[PBE+D3(BJ)] PtTe (R-3m), sheet, 1 layer: vacuum work function = 4.59 eV